Relaxed structures from a DFT study of interstitial H near the interface of amorphous La2O3 on amorphous HfO2

They can include metastable forms and reference structures, such as a clean host or a free molecule. Learned potentials proposed many of the starting structures, and made any amorphous part.

A periodic cell (HHf80La72O268, net moment 1 μB), relaxed in HSE06:
421
Lattice="11 11 0 -11 11 0 0 0 24.8596" pbc="T T T"
La -9.022 9.2 0.079
La 1.976 9.209 0.098
O 4.45 6.18 0.275
Hf -1.395 7.127 0.322
O -2.708 13.21 0.343
La 1.21 15.715 0.263
O 4.412 17.181 0.292
Hf -1.316 18.157 0.31
O 8.262 13.18 0.358
La 1.099 4.755 0.472
O 0.496 7.529 0.827
O 0.605 18.373 0.824
La 7.549 10.604 0.85
O -10.284 10.83 0.895
O 0.749 10.893 0.862
La -3.375 10.519 0.95
La -6.514 12.926 1.129
La 4.364 12.959 1.081
La -3.396 15.387 1.38
O -2.1 19.606 1.38
O 0.283 2.921 1.541
La -3.438 4.354 1.482
O -2.209 8.478 1.48
O 5.925 8.627 1.519
O 0.282 14.092 1.469
O -1.446 5.548 1.605
O -5.109 8.612 1.567
O -1.543 16.734 1.74
O -8.114 8.607 2.034
O 2.891 8.513 2.055
O 6 11.64 2.236
O -4.912 11.582 2.335
O 3.734 14.783 2.368
O -6.717 14.682 2.528
La 4.006 5.952 2.695
O 1.53 5.585 2.84
O -4.606 16.808 2.902
La 4.025 16.97 2.857
O -4.649 5.735 3.022
La 0.765 11.726 2.985
La -10.146 11.767 2.995
O 3.248 11.792 3.093
La 0.8 7.828 3.236
La -6.419 9.75 3.24
La 4.582 9.784 3.172
O -7.673 11.835 3.24
La -3.235 18.739 3.279
La 0.796 18.968 3.26
O -1.545 11.173 3.369
O -2.861 3.459 3.531
La -3.312 7.676 3.476
O -2.882 14.511 3.468
La -0.44 4.112 3.622
O 9.617 11.291 3.59
La -0.371 15.26 3.639
O 1.529 16.87 3.746
La 7.544 12.193 4.042
La -3.383 12.294 4.059
O -1.194 7.749 4.425
O 6.78 9.531 4.383
O 1.094 9.901 4.394
O -1.245 18.863 4.416
O 1.102 2.589 4.524
O -4.433 9.337 4.544
O -9.864 9.951 4.453
O 0.972 13.554 4.486
La 3.47 13.718 4.51
La -7.476 13.778 4.598
O 4.143 5.127 4.955
O -7.145 8.105 4.957
La -4.492 15.642 4.95
O 4.217 15.908 5.033
O 4.041 8.458 5.077
O 5.757 13.232 5.235
La -4.46 4.509 5.309
O -5.128 13.417 5.491
O -3.675 17.642 5.611
La -1.064 9.984 5.652
La 9.857 10.07 5.654
O -0.868 4.289 5.839
O -3.647 6.65 5.779
O -0.968 15.331 5.835
La 2.759 10.325 6.196
La -8.335 10.464 6.189
O -2.431 11.828 6.183
O 8.337 11.816 6.234
La 2.515 17.392 6.28
O 0.824 7.42 6.504
La -5.367 8.144 6.539
La 6.108 8.533 6.473
La -1.456 17.518 6.517
La 2.899 6.439 6.601
La -1.325 6.451 6.606
O 0.564 18.613 6.598
O -8.116 12.833 6.729
O 2.821 12.957 6.704
La 0.578 2.632 6.91
La 0.5 13.564 6.859
O -5.909 10.384 7.117
O 0.656 10.698 7.106
O -10.432 10.808 7.128
O 5.107 10.518 7.195
O 8.572 8.726 7.381
La -4.344 12.065 7.436
La 6.531 12.417 7.463
O -1.739 8.706 7.627
O 1.833 4.458 7.664
O 6.313 14.795 7.653
O 1.59 15.507 7.653
O 3.1 8.603 7.838
O -8.007 8.732 7.782
O 4.146 16.903 7.849
O 4.528 5.522 8.109
La 3.843 14.552 8.186
La -7.116 14.309 8.395
La 0.7 8.761 8.504
La 0.719 19.858 8.534
O -4.455 13.908 8.838
O -1.374 5.806 8.856
O -1.64 17.251 8.9
O -5.108 8.077 9.06
O 5.963 8.057 9.105
O 0.47 13.256 9.249
O 0.52 2.253 9.289
La -6.668 9.889 9.366
La 4.42 9.906 9.386
O -3.501 11.016 9.464
O 4.453 12.381 9.539
O 7.662 13.026 9.483
La -3.168 4.487 9.567
La 8.243 8.311 9.562
La -2.905 8.791 9.627
O -6.668 12.191 9.655
La -3.326 15.719 9.688
La 0.566 15.878 9.888
La 0.578 4.849 9.988
O 1.792 7.034 10.029
O 2.136 10.266 9.991
La 3.982 17.578 9.984
O 1.681 18.064 10.032
La 4.072 6.556 10.077
O -8.936 10.228 10.053
La -1.291 11.899 10.196
La 9.64 12.057 10.196
O -0.899 20.591 10.211
O -0.728 9.594 10.331
O 2.816 15.046 10.338
O 2.872 3.876 10.458
La 2.176 12.407 10.589
O -1.627 14.581 10.581
O -1.396 3.599 10.78
La -8.919 12.349 10.796
O 5.877 15.135 11.076
La -4.931 12.818 11.154
La 6.085 12.821 11.312
O -5.133 15.139 11.265
O -7.1 8.529 11.55
O 3.957 8.56 11.588
O -3.188 5.998 11.682
La 1.366 8.82 11.736
H 6.978 9.931 11.665
O -3.237 17.091 11.708
La 1.327 19.796 11.769
O -2.689 12.247 12.051
O 8.323 12.163 12.177
O 0.089 12.277 12.182
O 0.068 1.292 12.272
O -3.303 9.555 12.309
O 4.394 16.88 12.339
O 4.424 5.916 12.425
O -0.189 7.129 12.381
O 7.52 9.576 12.403
O -7.148 12.653 12.389
O 3.771 12.664 12.383
O 0.912 15.676 12.411
O -0.26 18.122 12.392
O 1 4.688 12.481
La 3.181 3.908 12.818
Hf -4.63 5.169 12.764
La 3.107 14.923 12.759
La -1.314 14.224 12.867
Hf -4.608 16.197 12.911
La -1.305 3.248 12.975
La -2.322 7.675 13.089
O -8.942 10.717 13.213
La -2.33 18.684 13.172
Hf -6.771 7.683 13.326
O 2.032 10.666 13.264
O 7.205 14.355 13.341
Hf 4.239 7.733 13.374
O -3.72 14.384 13.406
O 2.241 7.525 13.609
Hf -2.974 11.027 13.563
O -4.958 11.8 13.586
O 2.213 18.472 13.571
O -4.775 7.196 13.661
O 6.241 7.245 13.737
O 6.013 11.817 13.651
Hf 0.765 6.199 13.837
Hf 8.076 11.1 13.775
Hf 0.72 17.165 13.828
Hf -7.091 11.384 13.999
Hf 3.848 11.396 14.013
O -1.15 9.892 14.124
O 9.823 9.873 14.103
Hf 0.395 11.534 14.098
Hf 0.449 0.555 14.156
O -6.597 9.43 14.404
O 4.416 9.473 14.457
O -1.451 12.492 14.505
O -5.76 15.392 14.519
O 5.204 15.393 14.463
O -1.433 1.455 14.606
O 1.283 2.297 14.642
O 1.276 13.274 14.591
O -0.432 15.574 14.723
O -0.385 4.607 14.758
O -3.085 5.872 14.848
O -3.095 16.878 14.827
O 2.406 5.049 14.92
Hf -4.689 13.493 14.947
Hf 6.251 13.527 14.949
O 2.36 16.015 14.865
O -0.685 7.265 15.043
O -0.695 18.26 15.049
O -6.799 13.01 15.071
O 4.162 13.021 15.085
O -6.561 7.051 15.463
O 4.465 7.085 15.524
O -3.362 8.96 15.456
O 7.657 9.009 15.46
Hf -4.457 7.126 15.732
O -3.526 11.787 15.67
O 7.467 11.825 15.71
Hf 6.563 7.157 15.799
O -8.3 10.883 15.892
O 2.714 10.893 15.93
Hf 1.136 3.737 15.997
Hf 1.103 14.69 15.95
O -2.945 3.333 16.081
Hf 4.128 4.911 16.146
Hf -1.293 8.954 16.061
O -2.919 14.341 16.076
Hf 4.103 15.893 16.11
Hf -1.275 19.962 16.09
Hf -1.595 5.497 16.165
O -0.028 11.03 16.184
Hf -1.62 16.45 16.162
O -0.018 21.941 16.183
Hf -7.064 9.106 16.394
Hf 3.947 9.126 16.439
O -5.895 11.003 16.453
O 5.108 11.046 16.515
Hf -1.729 12.442 16.628
Hf 9.27 12.48 16.749
O 2.928 3.436 16.88
O 0.411 5.681 16.917
O -5.524 14.015 16.878
O 5.423 14.072 16.868
O 2.875 14.438 16.866
O 0.382 16.656 16.886
Hf -4.177 10.255 17.021
O -2.29 7.223 17.074
Hf 6.817 10.295 17.064
O -2.336 18.205 17.057
O -0.313 2.928 17.171
O -5.078 5.592 17.189
O -5.268 8.45 17.203
O 2.224 8.387 17.205
O 5.764 8.487 17.241
Hf -7.225 12.53 17.162
Hf 3.752 12.547 17.178
O -0.32 13.886 17.166
O -5.066 16.589 17.234
O 2.216 19.384 17.182
O -2.182 10.462 17.434
O 8.82 10.45 17.435
Hf -9.552 10.348 17.566
Hf 1.436 10.359 17.559
O 3.333 17.044 17.625
O 3.347 6.047 17.663
O -0.163 8.967 17.738
O -0.159 19.938 17.777
Hf -3.877 14.652 17.88
Hf 7.091 14.703 17.86
O -2.251 4.908 18.049
O -9.149 12.388 18.024
O 1.84 12.38 18.063
O -2.252 15.904 18.06
O -3.051 12.835 18.212
O 7.843 12.835 18.218
Hf 1.435 6.625 18.321
O -7.516 10.324 18.251
O 3.479 10.322 18.28
Hf 1.421 17.592 18.297
O -0.916 1.082 19.017
O 1.426 4.507 19.016
Hf 4.828 6.239 19
Hf -6.172 6.278 18.952
O -4.767 10.318 18.969
O 6.248 10.336 19.006
O 1.414 15.526 19.009
O -6.39 12.689 19.142
O 4.614 12.709 19.139
Hf 0.589 2.636 19.175
Hf -2.116 6.538 19.201
O -2.528 8.517 19.239
O 8.459 8.526 19.238
O -0.866 12.039 19.21
Hf 0.558 13.64 19.171
Hf -2.123 17.543 19.197
Hf -1.146 10.005 19.344
Hf 9.84 10.039 19.323
O -4.162 6.539 19.613
O 0.939 10.275 19.573
O -10.095 10.381 19.58
O -0.153 17.947 19.648
O -0.144 6.977 19.659
O -4.16 17.514 19.675
O 4.453 15.583 19.827
O 4.43 4.546 19.864
Hf -6.54 10.796 19.941
Hf 4.465 10.814 19.946
O -3.986 14.4 19.876
O 7.032 14.465 19.865
O 2.712 6.643 20.099
O 4.768 7.948 20.082
O -6.221 7.951 20.085
O 2.709 17.656 20.075
Hf -4.32 8.644 20.151
Hf 6.665 8.631 20.159
O -1.042 3.285 20.326
O -1.074 14.316 20.308
Hf -2.56 12.846 20.361
Hf 8.43 12.892 20.352
Hf 2.421 4.675 20.844
O -2.551 10.74 20.792
O 8.518 10.803 20.79
O 1.717 13.633 20.836
Hf -5.759 13.835 20.809
Hf 5.261 13.872 20.782
Hf 2.432 15.695 20.817
O 1.713 2.613 20.86
O -7.864 9.649 21.124
O 3.162 9.671 21.178
O -0.654 20.123 21.222
O -1.938 5.873 21.287
O -0.662 9.137 21.269
O -1.937 16.878 21.281
O -5.279 9.965 21.403
O 5.737 9.973 21.4
O 0.634 5.216 21.506
Hf -9.777 9.963 21.477
Hf 1.225 9.955 21.486
O 0.645 16.218 21.512
O 4.123 12.081 21.648
O 6.709 12.71 21.623
O -6.885 12.058 21.659
O -4.305 12.67 21.655
Hf -7.391 7.663 21.839
Hf 3.604 7.656 21.848
O -3.451 7.957 21.8
O 7.572 7.968 21.802
Hf -0.187 7.03 21.949
Hf -0.18 18.034 21.92
O 3.731 14.524 22.015
O -7.293 14.49 22.066
Hf -0.876 4.043 22.298
Hf -0.9 15.049 22.257
O -4.913 15.25 22.287
O 6.117 15.257 22.308
O -1.923 2.218 22.414
O 1.535 8.137 22.443
O -1.908 13.194 22.404
O 1.537 19.134 22.417
Hf -3.646 5.961 22.501
Hf 8.587 9.587 22.521
Hf -3.665 16.947 22.462
O 3 5.851 22.576
Hf -2.451 9.58 22.554
O 2.989 16.859 22.578
O -5.627 6.697 22.693
O 5.379 6.715 22.67
O -9.896 11.429 22.724
O 1.087 11.464 22.679
Hf 2.476 13.033 22.801
Hf -8.539 13.038 22.878
Hf -5.991 10.739 23.127
Hf 4.982 10.729 23.109
O 0.635 3.113 23.391
O -2.605 4.415 23.422
O -1.343 8.064 23.354
O 0.636 14.141 23.354
O -2.627 15.399 23.386
O -1.261 19.123 23.352
Hf -3.742 13.567 23.481
Hf 7.26 13.593 23.485
Hf 4.479 4.761 23.628
O -6.889 8.847 23.635
O 4.109 8.836 23.649
Hf 4.509 15.791 23.612
O -0.382 5.764 23.665
O -0.416 16.758 23.652
O -4.297 9.449 23.836
O 6.694 9.467 23.806
O 9.063 10.766 23.95
O -1.904 10.724 23.999
O -7.612 11.609 24.142
O 3.361 11.597 24.113
O -4.92 11.98 24.233
O 6.045 12.006 24.178
O -3.599 6.636 24.45
O 3.068 14.408 24.356
O -3.562 17.646 24.407
O 3.064 3.441 24.465
La -0.522 1.432 24.601
Hf 5.707 7.768 24.607
La -0.527 12.459 24.573
Hf -5.326 7.764 24.653
O -5.133 14.626 24.734
O 5.849 14.646 24.77

A periodic cell (HHf80La72O268, charge -1), relaxed in HSE06:
421
Lattice="11 11 0 -11 11 0 0 0 24.8596" pbc="T T T"
La -9.029 9.2 0.099
La 1.971 9.224 0.078
O 4.453 6.173 0.285
Hf -1.405 7.122 0.315
La 1.224 15.708 0.261
O 4.416 17.164 0.307
Hf -1.303 18.155 0.325
O -2.716 13.219 0.355
O 8.265 13.173 0.361
La 1.095 4.755 0.467
O 0.491 7.532 0.802
La 7.544 10.598 0.847
O -10.283 10.838 0.91
O 0.746 10.91 0.859
O 0.608 18.369 0.868
La -3.365 10.517 0.978
La -6.525 12.932 1.145
La 4.37 12.961 1.08
La -3.432 15.409 1.396
O -2.109 19.611 1.366
La -3.418 4.333 1.479
O -2.197 8.466 1.505
O 5.924 8.636 1.507
O 0.283 14.097 1.468
O 0.284 2.924 1.553
O -1.439 5.546 1.607
O -5.114 8.572 1.604
O -1.578 16.749 1.76
O 2.879 8.522 2.033
O -8.117 8.64 2.059
O 5.991 11.656 2.234
O -4.923 11.569 2.343
O 3.738 14.78 2.372
O -6.685 14.696 2.554
La 3.994 5.981 2.723
O 1.524 5.592 2.828
O -4.62 16.845 2.925
La 4.042 16.97 2.878
La -10.146 11.772 3.017
La 0.736 11.767 2.968
O -4.623 5.696 3.056
La 0.757 7.839 3.187
La 4.587 9.775 3.154
O 3.225 11.77 3.174
O -7.672 11.864 3.234
La -6.424 9.757 3.275
O -1.597 11.209 3.331
La -3.2 18.748 3.285
La 0.842 18.977 3.336
O -2.836 3.453 3.539
La -3.321 7.654 3.487
O -2.909 14.549 3.488
La -0.427 4.129 3.635
O 9.626 11.267 3.589
La -0.374 15.307 3.658
O 1.574 16.87 3.764
La 7.563 12.18 4.033
La -3.425 12.346 4.056
O 6.803 9.575 4.347
O 1.011 9.896 4.333
O -1.208 7.723 4.441
O -1.221 18.872 4.426
O -9.833 9.986 4.52
O 0.967 13.579 4.481
La 3.48 13.741 4.518
O 1.085 2.596 4.553
O -4.422 9.311 4.566
La -7.492 13.8 4.615
O 4.108 5.142 4.984
O -7.132 8.092 4.964
O 4.055 8.389 5.009
La -4.515 15.684 4.977
O 4.264 15.913 5.038
O 5.79 13.261 5.245
La -4.422 4.49 5.308
O -5.173 13.45 5.506
La -1.139 10.017 5.599
O -3.669 17.672 5.62
La 9.875 10.072 5.698
O -3.65 6.623 5.844
O -0.959 15.378 5.828
O -0.853 4.329 5.859
La 2.708 10.453 6.051
O -2.503 11.847 6.16
O 8.413 11.87 6.225
La -8.358 10.483 6.29
La 2.546 17.374 6.329
La 6.092 8.566 6.419
La -1.315 6.482 6.643
La 2.916 6.554 6.625
O 0.804 7.412 6.562
La -5.366 8.147 6.569
La -1.475 17.543 6.61
O 0.581 18.613 6.593
O 2.813 12.949 6.681
O -8.134 12.883 6.787
La 0.505 13.59 6.857
La 0.569 2.696 6.955
O 5.063 10.623 7.026
O 0.59 10.814 7.001
O -5.91 10.387 7.15
O -10.447 10.803 7.226
O 8.563 8.769 7.402
La -4.385 12.13 7.46
La 6.583 12.328 7.456
O -1.741 8.757 7.609
O 1.643 15.51 7.634
O 1.848 4.528 7.71
O 2.981 8.87 7.69
O -7.977 8.681 7.82
O 6.451 14.652 7.831
O 4.237 16.852 7.875
O 4.558 5.635 8.087
La 3.847 14.496 8.233
La 0.68 8.924 8.446
La -7.021 14.389 8.383
La 0.69 19.772 8.587
O -4.455 14.029 8.804
O -1.317 5.801 8.942
O 5.786 8.329 8.874
O -1.44 17.066 8.934
O -5.059 8.05 9.114
La 4.331 10.09 9.24
O 0.549 13.274 9.24
O 0.364 2.405 9.348
La -6.661 9.883 9.405
O -3.527 11.102 9.472
O 4.497 12.47 9.515
La -3.323 4.8 9.552
La -2.889 8.932 9.644
La 7.937 8.871 9.649
O 7.331 11.218 9.554
O -6.637 12.206 9.615
La -3.213 15.793 9.805
La 0.803 5.047 9.877
O 1.955 7.099 9.935
La 0.547 15.87 9.896
O -8.932 10.255 10.033
O 2.115 10.345 9.989
La 3.962 17.556 10.001
O 1.707 18.055 10.029
La 4.396 6.673 10.096
La 9.635 11.915 10.169
La -1.283 12.014 10.188
O -0.713 9.646 10.299
O 2.853 15.064 10.346
O -0.854 20.573 10.255
O 2.886 3.805 10.415
O -2.459 3.02 10.525
O -1.576 14.442 10.539
La -8.938 12.412 10.706
La 2.127 12.44 10.716
H 6.877 6.879 10.764
O 5.833 15.171 11.11
La -4.946 12.835 11.175
La 6.23 12.829 11.273
O -5.143 15.157 11.27
O -7.094 8.545 11.574
O 4.016 8.597 11.596
La 1.439 8.793 11.682
O -3.025 5.779 11.841
La 1.348 19.815 11.795
O -2.716 12.216 12.045
O 0.042 1.369 12.195
O 8.374 12.038 12.221
O 0.074 12.312 12.168
O -2.753 16.356 12.246
O -0.161 7.15 12.326
O 7.581 9.399 12.333
O -3.299 9.5 12.269
O 0.973 4.693 12.379
O 4.403 5.895 12.43
O -7.196 12.636 12.367
O 3.837 12.667 12.361
O 0.946 15.669 12.415
O 4.402 16.888 12.369
O -0.183 18.139 12.378
La 3.152 14.924 12.749
La -1.477 3.204 12.825
La 3.165 3.902 12.79
Hf -4.638 5.128 12.829
La -1.478 14.31 12.883
Hf -4.615 16.076 12.982
La -2.34 18.532 13.036
La -2.298 7.641 13.092
O -9.015 10.695 13.223
O 2.021 10.688 13.202
Hf -6.757 7.684 13.347
O 7.159 14.259 13.321
Hf 4.268 7.703 13.365
O -3.882 14.177 13.422
Hf -3.002 10.984 13.535
O 2.258 7.491 13.568
Hf 7.93 10.808 13.625
O -5.019 11.677 13.579
O 5.985 11.734 13.588
O 2.237 18.462 13.594
O 6.274 7.135 13.713
O -4.748 7.173 13.652
Hf 0.759 6.174 13.781
Hf 0.745 17.144 13.811
Hf -7.173 11.354 13.975
Hf 3.841 11.367 13.97
Hf 0.353 0.601 14.1
O -1.182 9.873 14.105
O 9.824 9.905 14.119
Hf 0.358 11.547 14.055
O -6.62 9.425 14.435
O 4.426 9.451 14.452
O -1.459 12.486 14.495
O -5.806 15.33 14.536
O 5.224 15.352 14.482
O -1.343 1.657 14.601
O 1.41 2.244 14.577
O 1.309 13.225 14.606
O -0.413 4.559 14.675
O -0.416 15.561 14.733
O 2.379 5.025 14.885
O -3.1 5.821 14.862
O 2.384 15.984 14.867
O -0.686 7.238 15.004
Hf -4.75 13.343 14.998
Hf 6.269 13.409 14.953
O -3.152 16.771 14.979
O -0.722 18.234 15.017
O -6.817 12.932 15.093
O 4.179 12.968 15.07
O 7.643 8.967 15.442
O -6.532 7.029 15.468
O 4.476 7.063 15.509
O -3.354 8.906 15.469
O -3.521 11.687 15.643
O 7.508 11.742 15.641
Hf -4.444 7.092 15.745
Hf 6.565 7.118 15.799
Hf 1.116 3.669 15.9
O -8.273 10.845 15.931
O 2.734 10.86 15.921
Hf 1.111 14.657 15.934
Hf -1.281 8.939 16.045
Hf -1.285 19.957 16.046
O -2.975 3.284 16.057
Hf 4.1 4.88 16.149
Hf -1.577 5.451 16.143
O -2.963 14.204 16.076
Hf 4.115 15.857 16.117
O -0.026 10.979 16.151
O 10.984 10.996 16.165
Hf -1.567 16.499 16.172
Hf -7.053 9.096 16.428
Hf 3.959 9.108 16.434
O -5.867 10.994 16.534
O 5.139 11.036 16.523
Hf -1.746 12.426 16.606
Hf 9.28 12.461 16.656
O 2.883 3.409 16.856
O 0.412 5.65 16.881
O -5.567 13.986 16.911
O 5.428 14.012 16.862
O 2.883 14.405 16.864
O 0.431 16.654 16.884
Hf -4.162 10.206 17.05
O -2.261 7.183 17.067
Hf 6.84 10.265 17.06
O -2.287 18.231 17.079
O -0.303 2.908 17.156
O -5.072 5.552 17.205
O -5.254 8.411 17.233
O 2.232 8.368 17.182
Hf -7.241 12.503 17.186
Hf 3.754 12.51 17.167
O -0.318 13.858 17.158
O -5.091 16.556 17.248
O 2.231 19.36 17.203
O 5.772 8.461 17.25
O -2.167 10.44 17.435
O 8.837 10.442 17.427
Hf 1.436 10.329 17.536
Hf -9.557 10.338 17.552
O 3.351 17.019 17.633
O 3.339 6.033 17.661
O -0.16 8.935 17.727
O -0.156 19.949 17.731
Hf 7.096 14.656 17.845
Hf -3.882 14.628 17.854
O -2.253 4.873 18.026
O -2.262 15.9 18.029
O -9.159 12.362 18.051
O 1.833 12.351 18.053
O -3.056 12.798 18.221
O 7.887 12.81 18.199
Hf 1.422 6.586 18.304
O -7.523 10.301 18.285
O 3.484 10.306 18.27
Hf 1.443 17.588 18.305
O 1.42 4.516 19.026
Hf 4.827 6.226 18.995
Hf -6.159 6.252 18.961
O -4.76 10.293 18.998
O 6.253 10.321 19.005
O 1.419 15.505 19.017
O -0.888 1.058 19.111
O 4.607 12.688 19.142
Hf 0.578 2.636 19.164
Hf -2.118 6.511 19.176
O -2.535 8.493 19.231
O 8.466 8.512 19.248
O -0.86 12.019 19.236
O -6.403 12.671 19.166
Hf 0.561 13.617 19.163
Hf -2.121 17.531 19.192
Hf -1.146 9.984 19.337
Hf 9.851 10.017 19.319
O -4.153 6.514 19.632
O -0.155 6.952 19.649
O 0.937 10.243 19.555
O -10.079 10.309 19.573
O -0.15 17.946 19.641
O -4.156 17.505 19.676
O 4.453 15.563 19.837
O 4.423 4.54 19.872
Hf 4.464 10.793 19.938
O -3.993 14.385 19.858
O 7.026 14.424 19.854
Hf -6.533 10.78 19.96
O 2.708 6.637 20.099
O -6.214 7.924 20.104
O 4.772 7.936 20.078
O 2.715 17.638 20.088
Hf -4.316 8.622 20.169
Hf 6.67 8.622 20.161
O -1.053 3.297 20.319
Hf 8.443 12.867 20.341
O -1.077 14.307 20.303
Hf -2.562 12.833 20.355
Hf 2.419 4.67 20.847
O -2.552 10.722 20.795
O 8.5 10.769 20.79
O 1.717 13.612 20.837
Hf -5.756 13.828 20.81
Hf 5.261 13.845 20.779
Hf 2.43 15.675 20.821
O 1.706 2.614 20.858
O -7.852 9.635 21.154
O 3.154 9.655 21.164
O -0.652 20.113 21.234
O -1.942 5.863 21.291
O -0.667 9.122 21.264
O -1.932 16.87 21.285
O -5.272 9.947 21.43
O 5.727 9.955 21.4
O 0.634 5.213 21.517
Hf -9.772 9.947 21.479
Hf 1.22 9.942 21.472
O 0.645 16.212 21.515
O 4.117 12.061 21.649
O 6.707 12.689 21.631
O -6.882 12.046 21.68
O -4.299 12.669 21.657
Hf 3.599 7.647 21.837
O -3.447 7.945 21.821
O 7.574 7.958 21.809
Hf -0.198 7.022 21.944
Hf -7.389 7.646 21.854
Hf -0.181 18.026 21.925
O 3.733 14.505 22.02
O -7.294 14.481 22.071
Hf -0.878 4.033 22.291
Hf -0.902 15.041 22.252
O -4.913 15.244 22.289
O 6.122 15.24 22.309
O -1.921 2.206 22.41
O 1.529 8.129 22.435
O -1.905 13.186 22.412
O 1.539 19.121 22.425
Hf -3.644 5.946 22.505
Hf 8.591 9.578 22.524
Hf -3.665 16.942 22.464
O 2.996 5.845 22.581
Hf -2.458 9.579 22.562
O 2.988 16.842 22.593
O -5.625 6.681 22.71
O 5.374 6.707 22.67
O -9.895 11.422 22.721
O 1.09 11.443 22.68
Hf 2.475 13.016 22.801
Hf -8.539 13.029 22.879
Hf -5.997 10.725 23.148
Hf 4.986 10.721 23.108
O 0.641 14.133 23.35
O 0.633 3.108 23.394
O -2.605 4.4 23.427
O -1.339 8.072 23.359
O -2.625 15.394 23.383
O -1.256 19.114 23.363
Hf -3.745 13.564 23.488
Hf 7.263 13.58 23.477
Hf 4.476 4.759 23.629
O 4.106 8.832 23.645
Hf 4.513 15.779 23.615
O -0.397 5.761 23.665
O -6.891 8.83 23.661
O -0.408 16.753 23.665
O 6.692 9.464 23.803
O -4.298 9.436 23.867
O -1.913 10.723 24.011
O 9.062 10.764 23.951
O 3.364 11.585 24.121
O -7.62 11.601 24.157
O -4.922 11.975 24.241
O 6.042 12.003 24.184
O 3.072 14.393 24.36
O -3.572 17.636 24.409
O 3.061 3.438 24.472
O -3.591 6.624 24.461
La -0.519 1.427 24.608
Hf 5.701 7.762 24.603
La -0.541 12.469 24.568
Hf -5.324 7.752 24.673
O -5.138 14.623 24.735
O 5.853 14.636 24.777
